First-principles data

rhombohedral Ba2NiTiO6 (#166) | r2SCAN+rVV10 | heat of formation: -2.71 eV per atom